| Crystal | Symmetry | Theory | Remark | RPA energy released on O2 uptake [eV per molecule] |
|---|---|---|---|---|
| alpha-In2Se3 | P63mc | the RPA on a reaction (on r²SCAN's orbitals, with some energies from r²SCAN+rVV10) | with the correction of another form of a product | 4.07 |